Simulation summary

Formula & Space group & Case & Functional & Remark & Result \\
\hline
TaTiGe2Si2 & C2 & on the lattice of ZrTiGe2Si2 & r2SCAN & - & electron-phonon coupling constant λ 0.458; electronic mean free path ℓ at 300 K 8.752 nm \\
Ir₆Zn₃Zr₂Al & Immm & - & r2SCAN & - & average distance from Zr to its 8 nearest neighbors 2.736 Å \\
InGa₂N₃ & I4̄m2 & under uniaxial strain of -1.5% in the [001] direction & MACE-MPA-0 (machine-learned potential) & - & mean atomic volume 12.9 Å^3/atom \\
wolframite InTaO₄ & - & sheared by +2.25% between the [100] and [010] axes & HSE06+BSE & - & binding energy E_bind of the lowest momentum-direct exciton 0.526 eV; EX (lowest bright state) 5.012 eV; BSE refractive index at 589 nm 2.234 \\
La₃C₂ & P3̄m1 & - & MACE-MPA-0 (machine-learned potential) & without LO-TO splitting & highest Γ-point phonon frequency 394 1/cm \\
Zn₂SbTe & P6̄m2 & - & r2SCAN & - & DOS within ~0.2 eV of EF 0.350 states/eV per atom; intraband plasma frequency ωp (isotropic average) 5.515 eV; Drude plasma frequency for light polarized in the basal plane 6.196 eV; c-axis unscreened plasma energy 3.805 eV; ρ0λ averaged over transport directions 15.65 10⁻¹⁶ Ω m²; ρλ figure of merit for basal-plane transport 12.21 10⁻¹⁶ Ω m² \\
Ti6GaSb & Pm-3 & - & r2SCAN & - & calculated density 5.874 g/cm3; average nearest-neighbor distance ⟨dNN⟩ 2.599 Å; lattice parameter a 5.134 Å; average distance from the Ti site to its 14 nearest neighbors 2.983 Å \\
AgBO₂ & C2/m & - & r²SCAN+rVV10 & - & softest optical mode frequency at q = 0 (negative if unstable) 93.39 1/cm \\